Computed values

| crystal | space group | functional | result |
|---|---|---|---|
| cubic FrVN₂ | Fd3̄m | r2SCAN+SOC | valence spin splitting 0.00 meV; valence spin splitting coefficient α 0.00 eV Å; conduction spin splitting 0.00 meV; conduction spin splitting coefficient α 0.00 eV Å |
| DyNiGe3 | Cmmm | r2SCAN | bulk modulus 108 GPa |